DFT results

ZrSe<sub>2</sub>Br<sub>2</sub> in C2/m, -2.4% biaxial strain parallel to (001) by r²SCAN+D3(BJ) => softest optical mode frequency at q = 0 (negative if unstable) 59.97 1/cm
Cu<sub>2</sub>CdGeSe<sub>2</sub>Te<sub>2</sub> in Fmm2 by optB86b-vdW (remark: doubtful: it includes the strain energy of another functional's geometry) => formation energy per atom -0.20 eV/atom
MgSc<sub>2</sub>Pd<sub>3</sub> in P4/mmm, under an applied pressure of 2.5 GPa by MACE-MPA-0 (machine-learned potential) => average volume per atom 17.1 Å³/atom
ordered In<sub>0.5</sub>Ga<sub>0.125</sub>Al<sub>0.375</sub>As in P-4m2 by DFT-PBEsol => formation energy per atom -0.29 eV/atom
RbCeS<sub>2</sub> in R-3m, uniaxially strained by -1.2% along [1-100] by DFT-r2SCAN => largest local spin magnetic moment μ<sub>spin</sub> 0.996 Bohr magnetons, E(ε) − E(0) 0.872 meV per atom, σ<sub>uniaxial</sub> (tensile > 0) -0.766 GPa
Ba<sub>2</sub>HfSe<sub>4</sub> in I4/mmm, +1% biaxial strain parallel to (001) by DD-RSH-CAM => calculated lowest direct band-gap energy E<sub>dir</sub> 1.625 eV
ScAu<sub>4</sub> in I4/m, under uniaxial strain of +2.4% in the [110] direction, other dimensions fixed by DFT-r2SCAN (remark: without LO-TO splitting) => highest optical phonon frequency at Γ 207 1/cm
ordered SnMnS<sub>1.5</sub>Te<sub>0.5</sub> in Pm by HSEsol => average volume per atom 26.0 Å³/atom
MgLaAuGa in F-43m by DFT-PBEsol => average volume per atom 22.0 Å³/atom
BeZn<sub>2</sub>CdS<sub>4</sub> in P-42m by GW (G0W0 from PBE) => calculated band gap E<sub>g</sub> 3.32 eV
Zr3Sn in Pm-3m by DFT-HSE06 (remark: doubtful: the k-mesh, or the interpolation on it, may be too coarse) => average DOS within approximately ±0.2 eV of the Fermi level 0.905 states/eV per atom, mean Fermi velocity ⟨v<sub>F</sub>⟩ 2.955 10⁵ m/s
Ga<sub>3</sub>AlPN<sub>3</sub> in Pm, uniaxially strained by +0.8% along [100] by SevenNet-0 (machine-learned potential) => E(ε) − E(0) 0.386 meV per atom, σ<sub>uniaxial</sub> (tensile > 0) 1.165 GPa
ordered Mg<sub>0.125</sub>Zn<sub>0.875</sub>O in P3m1, ε<sub>biax</sub> = +3% in the (0001) plane, all other strains zero by DFT-PBEsol => E(ε) − E(0) 19.98 meV per atom, mean in-plane normal stress in the tension-positive convention 8.517 GPa
ordered BiSbS<sub>0.5</sub>Se<sub>0.5</sub>Te<sub>2</sub> in Cm by DFT (LDA) (remark: doubtful: it includes the strain energy of another functional's geometry) => E<sub>mix</sub> (ref. Sb<sub>4</sub>SSeTe<sub>4</sub> and Bi<sub>4</sub>SSeTe<sub>4</sub>, both Cm) -1.336 meV per atom
CaMgLa<sub>2</sub> in Fm-3m by DFT-PBEsol => formation energy per atom 0.03 eV/atom
Li<sub>2</sub>GeSeTe in P2<sub>1</sub>/m by DFT-PBEsol (remark: doubtful) => one-third of the trace of the high-frequency dielectric tensor 9.934, directionally averaged long-wavelength refractive index 3.152
alpha-KrF2 in I4/mmm, at 2 GPa by HISS => calculated lowest direct band-gap energy E<sub>dir</sub> 6.401 eV
LuTaN<sub>2</sub>O in Fmm2 by DFT (LDA) (remark: doubtful) => orientationally averaged effective hole mass (harmonic average) 0.478 m_e
BaGa2 in Fd-3m by HISS => average DOS within approximately ±0.2 eV of the Fermi level 0.390 states/eV per atom
LaGaSe<sub>2</sub> in P2<sub>1</sub>, under an applied pressure of 4 GPa by HISS+SOC => calculated lowest direct band-gap energy E<sub>dir</sub> 1.518 eV
Ba<sub>2</sub>CuNiO<sub>4</sub> in C2/m, -1% biaxial strain parallel to (001) by TASK => largest local spin magnetic moment μ<sub>spin</sub> 0.520 Bohr magnetons
Zr<sub>2</sub>PdAl<sub>3</sub> in R-3m by EAM (force field) (remark: doubtful: it relaxed to a cell whose proportions differ from the given one's by over 8%) => average volume per atom 18.3 Å³/atom
Sc<sub>2</sub>Se in P6<sub>3</sub>mc, using the Sc<sub>2</sub>S cell parameters by DFT-r2SCAN (remark: without LO-TO splitting) => highest optical phonon frequency at Γ 281 1/cm
delta′-Ti<sub>2</sub>N in I4<sub>1</sub>/amd, -2% biaxial strain parallel to (100) by PET-OMAD-S (machine-learned potential) => softest optical mode frequency at q = 0 (negative if unstable) 211.7 1/cm
YTiNO<sub>2</sub> in I2<sub>1</sub>2<sub>1</sub>2<sub>1</sub> by DFT-PBEsol => CBM effective mass 0.75 m_e
Ba<sub>2</sub>IrCu in R3m, ε<sub>biax</sub> = +1.5% in the (0001) plane, all other strains zero by DFT-PBEsol => average DOS within approximately ±0.2 eV of the Fermi level 0.455 states/eV per atom, E(ε) − E(0) 4.752 meV per atom, mean in-plane normal stress in the tension-positive convention 1.483 GPa
HP-Bi<sub>2</sub>O<sub>3</sub>, -0.8% biaxial strain parallel to (10-10) by CHGNet 0.3.0 (machine-learned potential) => E(ε) − E(0) 0.331 meV per atom, mean in-plane normal stress in the tension-positive convention -0.398 GPa
CsBrF<sub>2</sub> in Pnnm by DFT (LDA) (remark: doubtful) => CBM effective mass 2.15 m_e
Mo<sub>4</sub>SnPN<sub>2</sub> in P-6m2 by HISS => calculated band gap E<sub>g</sub> 0.00 eV
HfOS in P4/nmm by DFT-r2SCAN => average volume per atom 13.3 Å³/atom
Rh<sub>2</sub>NiGe in P4/mmm by DFT-PBEsol => K<sub>0</sub> 240 GPa
In2Ga2S3Se in Cm by HSE06+D3(BJ) => softest optical mode frequency at q = 0 (negative if unstable) 54.30 1/cm